Computed values

Formula, System, Theory, Remark, Result
amorphous Ga-Zn oxide (Ga:Zn = 1:2), "O atom (neighbours Ga at 1.89 Å (which has 3 O), Ga at 1.89 Å (5 O), Zn at 1.96 Å (4 O); 3.18 Å from the defect) at an O vacancy (charge 0; the missing O was bonded to 2 Ga and 1 Zn; nearest metals Zn at 1.5 Å, Ga at 1.9 Å, Ga at 2.4 Å, Ga at 2.9 Å and Zn at 3.2 Å)", r2SCAN with half a core hole, such values missed their lab check; a learned potential made the glass; includes a lasting rearrangement of the glass, O K-edge onset energy relative to that of the same atom in the defect-free cell -0.80 eV; O K-edge XAS centroid shift vs. the same atom in the defect-free structure 0.00 eV
amorphous InGaZnO₄ with a low mass density of 5.24 g cm⁻³, "O atom (neighbours Zn at 1.93 Å (which has 3 O), In at 2.11 Å (5 O), In at 2.14 Å (5 O); 3.42 Å from the defect) at an O vacancy (charge +2; the missing O was bonded to 2 Ga and 1 Zn; nearest metals Ga at 2.2 Å, Zn at 2.3 Å, Ga at 2.6 Å, Zn at 3.0 Å and Ga at 3.3 Å)", r2SCAN with a full core hole, such values missed their lab check; a learned potential made the glass; the structure isn't a minimum in HSE06; includes a lasting rearrangement of the glass, O K-edge onset energy relative to that of the same atom in the defect-free cell -0.47 eV; O K-edge XAS centroid shift vs. the same atom in the defect-free structure 0.15 eV
amorphous In-Ga-Zn oxide (In:Ga:Zn = 3:2:1), "O atom (neighbours Ga at 1.81 Å (which has 4 O), Zn at 2.06 Å (5 O), In at 2.23 Å (6 O), In at 2.31 Å (6 O); 2.72 Å from the defect) at an O vacancy (charge +2; the missing O was bonded to 1 In, 2 Ga and 1 Zn; nearest metals Zn at 2.4 Å, Ga at 2.5 Å, In at 2.8 Å, Ga at 2.9 Å and Ga at 3.5 Å)", r2SCAN with a full core hole, such values missed their lab check; a learned potential made the glass, O K-edge onset energy relative to that of the same atom in the defect-free cell -0.01 eV; O K-edge XAS centroid shift vs. the same atom in the defect-free structure -0.04 eV
amorphous In-Zn-O with In:Zn = 5:1, O atom (of those within 4 Å) whose 1s level changes most at an O vacancy (charge +2), r2SCAN with half a core hole, such values missed their lab check; a learned potential made the glass; some sites aren't minima in HSE06; some sites include a lasting rearrangement of the glass, "shift in the O K-edge onset energy relative to the same atom in the defect-free structure, highest value among 34 sites 0.43 eV; 1σ scatter of the energy shift of the O K-edge XAS onset over 34 sites 0.40 eV; site-averaged O K-edge onset shift ΔE_onset for O bonded to 2 In and 1 Zn (4 sites, relative to the same atom in the defect-free cell) -0.37 eV; O K-edge NEXAFS onset shift from the defect-free reference at the same atom, averaged over 7 sites with 3 In nearest neighbors -0.65 eV; site-averaged O K-edge onset shift ΔE_onset for O bonded to 3 In and 1 Zn (8 sites, relative to the same atom in the defect-free cell) -0.17 eV; O K-edge NEXAFS onset shift from the defect-free reference at the same atom, averaged over 13 sites with 4 In nearest neighbors -0.10 eV"
amorphous In-Ga-Zn oxide (In:Ga:Zn = 1:4:1), "O atom (neighbours Ga at 1.84 Å (which has 4 O), Ga at 1.89 Å (5 O), Ga at 2.22 Å (5 O); 3.43 Å from the defect) at an O vacancy (charge 0; the missing O was bonded to 3 Ga; nearest metals Ga at 1.5 Å, Ga at 1.6 Å, Ga at 2.6 Å, Ga at 3.5 Å and Zn at 3.5 Å)", r2SCAN with half a core hole, such values missed their lab check; a learned potential made the glass, O K-edge onset energy relative to that of the same atom in the defect-free cell -0.71 eV; O K-edge XAS centroid shift vs. the same atom in the defect-free structure -0.16 eV